Simulation summary

Ga2AlPAs2 (space group I-4m2), neutral Al-on-Ga antisite, 30-atom cell, from the pure elements | r2SCAN (remark: doubtful: it includes the strain energy of another functional's geometry) | E$_{form}$: -0.42 eV
K2NaCl3 (space group P-3m1), S substituting for Cl (next to 6 K), 1 in 12 | SevenNet-l3i5 (machine-learned potential) | substitution energy: 3.22 eV
TaS$_2$, Fe$_{Ta}$ defect in a sheet, substituted fraction x = 1/12 | PBE (remark: doubtful) | DOS near E$_F$ (about ±0.4 eV): 0.322 states/eV per atom
cubic Hf$_2$SrBaO$_6$ (space group Fm$\bar{3}$m, cubic) | r2SCAN | m$_e$*: 0.49 m0